DFT results

* H4NBr phase IV, (110) face, slab thickness = 11.2 Å: PBE0@PBE electron affinity 1.17 eV
* GST-124 (R3m), nanosheet, 2-layer slab: r2SCAN+rVV10 (remark: doubtful) electron affinity 5.17 eV
* hexagonal diamond Si (P63/mmc), (11-20) surface, 7.7 Å film, hydrogen-capped: DFT (PBE) electron affinity 3.23 eV
* tetragonal lithium indate, (100) face, slab thickness = 10.8 Å: HSE06@PBE electron affinity 3.35 eV